First-principles data

Task: estimate the DFT-r2SCAN result for Hf2MoRu in P4/mmm.
Answer: cell parameter a 3.249 angstrom and c lattice constant 6.625 angstrom

Q: What does TASK give for an Au substitutional on Ag (Au_{Ag}) in cubic Y2PdAg in Fm-3m (1 out of 8)?
A: The density of states within about 0.4 eV of the Fermi energy is 0.577 states/eV per atom.

Q: What does DFT-r2SCAN give for a neutral interstitial N atom (N_{i}) in tetragonal La2IrRh3Ga4 in P-4m2 (vs. pure elements, 30 atoms/cell)?
A: The formation energy is 0.1 eV.

Task: estimate the DFT-PBEsol result for Sc3Pt2 in P-3m1.
Answer: lowest ω_opt(Γ) (< 0 if imaginary) 95.33 cm⁻¹